Calculated properties

Al₂Co₆Mg₃Si (No. 71) (under an applied pressure of 1.5 GPa) was studied in DFT-r2SCAN, where its near-Fermi-level density of states (DOS, window half-width ≈ 0.4 eV) equals 0.409 states/eV per atom.
Within DFT-PBEsol, K2AgAuSe2 (C2/m) (remark: doubtful) is found to have an electron effective mass of 0.38 mₑ.
MgZnPb4Sn2Se4S4 (Pm) was studied in DFT-HSE06, where its calculated electronic band gap equals 0.72 eV.
AuNb₆Zr (No. 38) was studied in PET-MAD-S 1.6 (machine-learned potential) (remark: without LO-TO splitting), where its maximum zone-center phonon frequency (no LO-TO splitting) equals 224 1/cm.